First-principles data

Compound & Symmetry & System & Method & Result \\
\hline
Cu$_{10}$MgSr & Pmmm & neutral interstitial Cu, 24-atom simulation cell, with respect to the elemental phases & PET-OMAD-S (machine-learned potential) & defect formation energy 0.10 eV \\
InCdAgS$_{3}$ (010) surface & Cm & film 6.1 angstroms in thickness & HSE06 hybrid DFT & calculated smallest direct gap 2.243 eV \\